Formula	Symmetry	System	Method	Nearest-neighbour Hf–C distance, charge state +3 [Å]	Displacement of Hf from the lattice site in charge state +3 [Å]	Nearest-neighbour Hf–C distance, charge state +2 [Å]	Displacement of Hf from the lattice site in charge state +2 [Å]	Nearest-neighbour Hf–C distance, charge state +1 [Å]	Displacement of Hf from the lattice site in charge state +1 [Å]
4H-SiC	P63mc	Hf on C's site, on the 2b site with 4 Si neighbours at a mean 1.88 Å	DD-RSH-CAM	2.18	1.54	2.18	1.50	2.23	1.45